Computed values

Task: estimate the DFT (PBEsol) result for MgCdZn2Te4 (R3m).
Answer: volume 30.8 Å³ per atom